Calculated properties

Ru3IrS8 (R-3); MACE-MPA-0 (machine-learned potential); aggregate shear-wave velocity V$_S$: 4.424 km/s; Debye temperature (elastic): 589.5 K